{"compound": "Hf3Zr2CrN6", "space_group": "P2/m", "system": "+1% uniaxial strain along [100]", "method": "r2SCAN meta-GGA", "density of states within about 0.4 eV of the Fermi level [states/eV per atom]": 0.308, "spin polarisation near the Fermi level [%]": -2.11, "largest spin moment on one atom [μB]": 2.458}
{"compound": "ZrV3Co4Ge4", "space_group": "Pm, no. 6", "system": "same cell size and shape as V3WCo4Ge4", "method": "DFT (PBEsol)", "density of states within about 0.4 eV of the Fermi level [states/eV per atom]": 0.833}
{"compound": "Ru3GaGe2", "space_group": "P63/mmc, no. 194", "method": "r2SCAN meta-GGA", "density of states within about 0.4 eV of the Fermi level [states/eV per atom]": 1.159, "energy relative to the P6/mmm order with 60% unlike pairs [meV/atom]": 90.81}
{"compound": "Ir2Ga5", "space_group": "C2/c, no. 15", "system": "uniaxial [010] strain of -1%", "method": "HSE06 hybrid DFT", "density of states within about 0.4 eV of the Fermi level [states/eV per atom]": 0.134, "energy relative to the unstrained cell [meV/atom]": 1.002, "uniaxial stress, positive in tension [GPa]": -1.960}
{"compound": "Zn2SnAs3", "space_group": "Cc", "method": "DFT-LDA", "density of states within about 0.4 eV of the Fermi level [states/eV per atom]": 0.391}
{"compound": "CoTeO", "space_group": "P4/nmm, no. 129", "method": "DFT-LDA", "density of states within about 0.4 eV of the Fermi level [states/eV per atom]": 0.734}
{"compound": "Hf2CoPd9", "space_group": "P4/mmm", "method": "PBEsol+SOC", "density of states within about 0.4 eV of the Fermi level [states/eV per atom]": 0.705, "largest spin moment on one atom [μB]": 2.119, "largest orbital moment on one atom, in size [μB]": 0.183}
{"compound": "PtSSe", "space_group": "R-3m, no. 166", "system": "R-3m configuration, 38% heteroatomic pairs", "method": "rev-vdW-DF2", "density of states within about 0.4 eV of the Fermi level [states/eV per atom]": 0.234, "energy relative to the R-3m order with 25% unlike pairs [meV/atom]": 4.566}
{"compound": "YMn2C2", "space_group": "I4/mmm, no. 139", "system": "antiferromagnetic order between adjacent (110) planes", "method": "DFT-LDA", "density of states within about 0.4 eV of the Fermi level [states/eV per atom]": 0.883, "largest spin moment on one atom [μB]": 0.000}
{"compound": "ZrNbC2", "space_group": "P-3m1, no. 164", "lab value": "Zr0.5Nb0.5C (alloy, Fm-3m): Young's modulus 451 GPa (before irradiation)", "method": "r2SCAN meta-GGA", "density of states within about 0.4 eV of the Fermi level [states/eV per atom]": 0.265, "shear modulus (Hill average) [GPa]": 199.1, "Young's modulus (Hill average) [GPa]": 479.1, "elastic constant C11 [GPa]": 525.3, "elastic constant C12 [GPa]": 129.2, "elastic constant C13 [GPa]": 149.6}
{"compound": "Ir2ZnAl", "space_group": "Pm-3m, no. 221", "method": "DFT-LDA", "remark": "doubtful", "density of states within about 0.4 eV of the Fermi level [states/eV per atom]": 0.278}
{"compound": "V6Cr5Zn", "space_group": "Immm, no. 71", "method": "HSE06 hybrid DFT", "density of states within about 0.4 eV of the Fermi level [states/eV per atom]": 0.669}
{"compound": "CoGaGe", "space_group": "Pnma, no. 62", "method": "r2SCAN meta-GGA", "density of states within about 0.4 eV of the Fermi level [states/eV per atom]": 0.561}
{"compound": "ZrNbMo2Si2", "space_group": "Pmn21, no. 31", "method": "HSE06 hybrid DFT", "density of states within about 0.4 eV of the Fermi level [states/eV per atom]": 0.454}
{"compound": "FeSi5", "space_group": "I4/mcm", "system": "-3% biaxial strain in the (001) plane, other dimensions held", "method": "r2SCAN+rVV10", "density of states within about 0.4 eV of the Fermi level [states/eV per atom]": 0.428, "energy relative to the unstrained cell [meV/atom]": 28.38, "mean in-plane stress, positive in tension [GPa]": -12.79}
{"compound": "UFe2Ge2", "space_group": "I4/mmm, no. 139", "method": "BEEF-vdW", "remark": "doubtful: the cell isn't fully relaxed", "density of states within about 0.4 eV of the Fermi level [states/eV per atom]": 1.233, "spin polarisation near the Fermi level [%]": 41.87, "largest spin moment on one atom [μB]": 2.158}